GeMn5O12 (Cmmm, No. 65) by HSE06 => average volume per atom 9 Å³ per atom
AlKN3Ta (Cc, No. 9) by HSE06 => calculated electronic band gap 3.5 eV
AsCd2P (P21/c, No. 14), temperature: 300 by r²SCAN+rVV10 => lattice thermal conductivity along the c axis at 300 K (BTE, r2SCAN) 1.55 W/m·K
AlLiS4Sn (I-4, No. 82) by r²SCAN => TD-DFT reflectivity R at λ = 58.4 nm 5.4 %, TD-DFT reflectivity R at λ = 30.4 nm 0.13 %, TD-DFT optical penetration depth δ_p at λ = 58.4 nm 27.3 nm, TD-DFT optical penetration depth δ_p at λ = 30.4 nm 127.0 nm